Computed values

According to r2SCAN, Ti4Ru3Cu3 [R-3m] has a magnetic moment per atom of 0.0 μB/atom.
According to r2SCAN+U, LaMnF6 [P4/nmm] has a magnetic moment per atom of 0.0 μB/atom.
According to r2SCAN+rVV10, ScInSe3 [F222] has an atomic volume of 25 Å^3/atom.
According to r2SCAN+rVV10, AlCrGeSe5 [P-1] has a formation energy of -0.7 eV atom⁻¹.
According to r2SCAN+U, Mn2O(SO4) [I4_1/amd] has a theoretical density of 3.73 g/cm3 and an E_compound − E_competing phases of 57 meV/atom.
At the r2SCAN+DMFT at 600 K with a fixed double counting level, multilayer Ti3C2 MXene shows a share of the density of states projected onto magnetic ions at the poorer gap edge in dynamical mean-field theory (0 if there is no gap or a wide band sets it) of 0.00 %.
According to r2SCAN, KLiMn5Cu2As5 [P4/nmm] has a max. atomic moment of 3.89 μ_B, a saturation magnetization of 0.00 T, a Fermi-level spin polarization magnitude of 0.00 % and a magnetic energy difference ΔE = E_other − E_FM (lowest-energy other order) of -331 meV per magnetic atom.
According to r2SCAN, Nb4Mn2Ge [Cmmm] has a magnetic moment per atom of 0.0 μB/atom.
According to HSE06, Rb7Li5Cd3Mn2Fe2S14 [Cm] has a theoretical direct gap E_g^dir of 2.07 eV.
At the r2SCAN level, TaFeAl2 [P4/nmm] shows a theoretical density of 8.03 g/cm3, an E_compound − E_competing phases of 183 meV/atom, an E_coh per atom of 5.11 eV atom⁻¹ and a total density of states (TDOS) at E_F of 0.54 per eV per atom.
According to r2SCAN, Be2SiO4 [Pnnm] has a formation energy of -2.8 eV atom⁻¹. As measured, Be2SiO4 (phenakite, R-3) has a formation enthalpy of -2143.1 kJ/mol (298 K).
According to HSE06, with r2SCAN's spin-orbit correction, Ag2BeSnSe4 [I-4] (light: sun, lifetime: 1, gap: HSE06, bands: semilocal) has a theoretical energy gap of the cell's light-absorbing material of 1.39 eV.